compound	symmetry	system	theory	net unpaired spin inside the atomic Voronoi polyhedron [electrons]
C	Fd-3m	Ag on C's site, charge 0, spin 3/2, about Td symmetry, nucleus: C with 4 C at 1.52 to 1.55 Å, 3.93 Å from the atom with the most spin, mean of 12 alike	r²SCAN on HSE06 geometries	0.035